Simulation summary

Task: estimate the r2SCAN+rVV10 result for a shorted capacitor of tetragonal (P4mm) PbTiO3 (001) between Al(001) electrodes (17 cation planes thick, ending in TiO2, fcc Al strained to fit the film, abrupt single-domain model, at the interface that the polarization points toward) (remark: not checked against measurements).
Answer: N$_{contacts}$/A for O(film)–Al(electrode) 13.3 per nm², smallest interatomic separation between film-side O and electrode-side Al 2.06 Å, average length of interfacial contacts between O atoms of the film and Al atoms of the electrode 2.06 Å, N$_{contacts}$/A for Ti(film)–Al(electrode) 26.6 per nm², smallest interatomic separation between film-side Ti and electrode-side Al 2.77 Å and average length of interfacial contacts between Ti atoms of the film and Al atoms of the electrode 2.77 Å

Q: What does r2SCAN+rVV10 give for a short-circuited metal-ferroelectric-metal capacitor with (001)-oriented Pca21 Hf$_{0.5}$Zr$_{0.5}$O$_2$ and RuAl(110) electrodes (4 cation planes thick, ordered alloy, CsCl-type RuAl strained to fit the film, abrupt single-domain model, polarization counted from cubic fluorite, at the interface that the polarization points away from) (remark: not checked against measurements)?
A: The N$_{contacts}$/A for O(film)–Al(electrode) is 7.6 per nm², the smallest interatomic separation between film-side O and electrode-side Al is 1.82 Å, the average length of interfacial contacts between O atoms of the film and Al atoms of the electrode is 1.87 Å, the N$_{contacts}$/A for O(film)–Ru(electrode) is 11.4 per nm², the smallest interatomic separation between film-side O and electrode-side Ru is 2.13 Å and the average length of interfacial contacts between O atoms of the film and Ru atoms of the electrode is 2.22 Å.